Calculations on tetragonal SiO2 (silicon(IV) oxide) in I4/mmm (+1% (001) biaxial strain) with HSE06@PBE yield a calculated band-gap energy of 7.1 eV. In the lab, unstrained SiO2 (amorphous) shows a band gap of 8.9 eV (approximate).